Simulation summary

Sn2S3Te (space group Pm); rVV10; average DOS within approximately ±0.4 eV of the Fermi level 0.245 states/eV per atom
trigonal HfWN (space group No. 156); rev-vdW-DF2; average DOS within approximately ±0.4 eV of the Fermi level 0.370 states/eV per atom
tetragonal FeCoPd2P2 (space group No. 115); r2SCAN; average DOS within approximately ±0.4 eV of the Fermi level 0.531 states/eV per atom; modulus of rigidity (Hill average) 65.27 GPa; Hill Young's modulus EH 175.9 GPa; stiffness matrix element C11 274.0 GPa; stiffness matrix element C12 139.3 GPa; stiffness matrix element C13 135.5 GPa
rhombohedral RhCo2Al4 (space group No. 166), neutral Al interstitial (Al_i), cell size N_atoms = 28; BEEF-vdW; average DOS within approximately ±0.4 eV of the Fermi level 0.404 states/eV per atom
tetragonal CaRuFeP2 (space group No. 119), neutral Fe interstitial (Fe_i), cell size N_atoms = 25; BLYP; average DOS within approximately ±0.4 eV of the Fermi level 0.460 states/eV per atom; spin polarisation in the vicinity of the Fermi level -9.08 %; total spin magnetic moment of the cell 1.195 μ_B; maximum local spin moment 0.891 μ_B
monoclinic Hf6ZrCN6 (space group No. 8), O dopant on a N site (ON) (site 2 of 6), 1 in every 18 substituted; HSE06; average DOS within approximately ±0.4 eV of the Fermi level 0.232 states/eV per atom
trigonal Hf4Bi2SbAs (space group No. 164), P dopant on an As site (PAs), 1 in every 4 substituted; PBEsol; average DOS within approximately ±0.4 eV of the Fermi level 0.316 states/eV per atom
orthorhombic LaHfAu2Ga2 (space group No. 38); r2SCAN; average DOS within approximately ±0.4 eV of the Fermi level 0.589 states/eV per atom
tetragonal VPt14Zn (space group No. 123); r2SCAN; average DOS within approximately ±0.4 eV of the Fermi level 1.042 states/eV per atom
monoclinic CoCu2Al8 (space group No. 12); vdW-DF-C09; average DOS within approximately ±0.4 eV of the Fermi level 0.314 states/eV per atom
tetragonal Ni2HfGe2 (space group No. 129), neutral missing Ni atom (VNi) (5-fold site), cell size N_atoms = 40; rev-vdW-DF2; average DOS within approximately ±0.4 eV of the Fermi level 0.514 states/eV per atom
AgAl7 (space group Fm-3m), Cd substituting for Ag, 1 in 4; PBEsol (remark: doubtful); average DOS within approximately ±0.4 eV of the Fermi level 0.353 states/eV per atom